{"formula": "α-Al2O3", "case": "Nb incorporated on the Al sublattice, charge state -1, 3 unpaired electrons, free-carrier scattering neglected, defect concentration 1 × 10²⁰ cm⁻³", "xc": "PBEsol (partly with r2SCAN force constants) + T-matrix and Boltzmann transport", "remark": "the same calculation in r2SCAN missed its lab check on dopants that give free carriers; the defect's scattering is probably a little low; leaves out scattering by the defect's spin or reorientation", "mode-averaged phonon-defect scattering rate at 2 THz with only the interatomic force constants (IFCs) perturbed [ns⁻¹]": 1.1, "mode-averaged phonon-defect scattering rate at 3 THz with only the interatomic force constants (IFCs) perturbed [ns⁻¹]": 6.0, "mode-averaged phonon-defect scattering rate at 4 THz with only the interatomic force constants (IFCs) perturbed [ns⁻¹]": 22, "mode-averaged phonon-defect scattering rate at 6 THz with only the interatomic force constants (IFCs) perturbed [ns⁻¹]": 110, "mode-averaged phonon-defect scattering rate at 8 THz with only the interatomic force constants (IFCs) perturbed [ns⁻¹]": 110, "mode-averaged phonon-defect scattering rate at 12 THz with only the interatomic force constants (IFCs) perturbed [ns⁻¹]": 150}
{"formula": "gaseous GeCl3(NiPr2)", "case": "name: trichloro(diisopropylamino)germane", "xc": "ωB97M-V//ωB97X-D3(BJ)", "remark": "not checked against measurements", "IE_v [eV]": 8.63, "adiabatic ionization energy [eV]": 8.11, "EA_adiab [eV]": 1.35, "vertical detachment energy (VDE) of the anion [eV]": 3.08}